Formula; Symmetry; Functional; Remark; Top optical phonon [cm⁻¹]
AsS₂; C2; r2SCAN+rVV10; without LO-TO splitting; 493
BaYbSi₄N₇; P6₃mc; r2SCAN; without LO-TO splitting; 1037
Sr2CoIrO6; P-1; r2SCAN+U; "has imaginary modes; without LO-TO splitting"; 735
SnTa(PO₄)₃; R3c; r2SCAN; "has imaginary modes; without LO-TO splitting"; 1291
Ca₂GaTaO₆; P2₁/c; r2SCAN; without LO-TO splitting; 827
RbZn(SO₄)Cl; P2₁/c; r2SCAN; without LO-TO splitting; 1242
niobium dioxide (NbO₂); P-1; r2SCAN; without LO-TO splitting; 709
MgCdSe2; Cm; r2SCAN+rVV10; without LO-TO splitting; 298